Calculated properties

Ni(111) on Sr-terminated SrHfO3(010)
functional: r²SCAN+rVV10
remark: this method failed a lab check: a work of adhesion's change between two substrates
work of separation (WoS): 1.27 J/m2
effective work of adhesion min(W_sep, 2γ_metal): 1.27 J/m2
equilibrium contact angle: 119 deg

film of NbSi2 on InGaP2(001)
functional: r²SCAN with HSE06 band edges
remark: this method failed a lab check: a barrier's change between two contacts on one III–V crystal; this method failed a lab check: a barrier's change between two nitrides or other such compounds on Si or Ge
Schottky barrier to the conduction band: 0.775 eV
Schottky barrier to the valence band: 0.959 eV

β-(AlxGa1−x)2O3 (x = 0.125)/β-Ga2O3 heterostructure, strained to β-AlGaO3 (−201)
functional: a dielectric-dependent hybrid+SOC
remark: this method failed a lab check: barrier for holes
barrier height for holes going from the first layer to the second layer: -0.0377 eV

YSi(111) (Cmcm) with a Nb5B6(010) (Cmmm) overlayer
functional: r²SCAN+rVV10
work of interfacial separation: 3.17 J/m2
minimum atom–atom distance between film and substrate: 2.45 Å
contact potential difference Φ(film) − Φ(substrate): 0.432 eV

MgS(100) (Fm-3m)/Ba2ZrS4(001) (I4/mmm) stack, lattice match 2
functional: r²SCAN+rVV10 with HSE06 band edges
barrier height for holes going from the film to the substrate: 0.207 eV
barrier height for electrons going from the substrate to the film: 2.68 eV

Cu2ZnSnS4(100) (I-4) with a SrTe(100) (Fm-3m) overlayer
functional: r²SCAN+rVV10
work of interfacial separation: 0.474 J/m2
minimum atom–atom distance between film and substrate: 2.53 Å
interfacial dipole: -1.44 eV

Tb(10-10) (P6_3/mmc) on a BaZrO3(100) (Pm-3m) substrate
functional: r²SCAN+rVV10 with HSE06 band edges
remark: this method failed a lab check: a barrier's change between two metals on one substrate; 4f levels left out
Schottky barrier to the conduction band: 0.254 eV
Schottky barrier to the valence band: 4.43 eV

Ga(001) (Cmce) with a TbMg(100) (Pm-3m) overlayer
functional: r²SCAN+rVV10
work of interfacial separation: 2.74 J/m2
minimum atom–atom distance between film and substrate: 2.83 Å
contact potential difference Φ(film) − Φ(substrate): -1.29 eV

P-6m2 ZrTe(10-11) on P63/mmc Ru(0001)
functional: r²SCAN+rVV10
work of interfacial separation: 3.45 J/m2
minimum atom–atom distance between film and substrate: 2.53 Å
contact potential difference Φ(film) − Φ(substrate): -1.86 eV

P-4m2 AlGaAs2(100) [zincblende (110)] on I-42d CdSiAs2(110)
functional: r²SCAN+rVV10 with HSE06 band edges
barrier height for holes going from the film to the substrate: -0.0629 eV
barrier height for electrons going from the substrate to the film: 0.233 eV

Zr5Sn3C (P63/mcm)
functional: DFT (r2SCAN)
density: 7.51 g/cm3
ΔE vs. competing phases: -21 meV per atom
cohesive energy: 5.86 eV/atom
Fermi-level density of states: 0.64 per eV per atom

GaAs(110) (F-43m) with an YScO3(001) (Pnma) overlayer
functional: r²SCAN+rVV10
work of interfacial separation: 1.48 J/m2
minimum atom–atom distance between film and substrate: 1.94 Å
interfacial dipole: -0.954 eV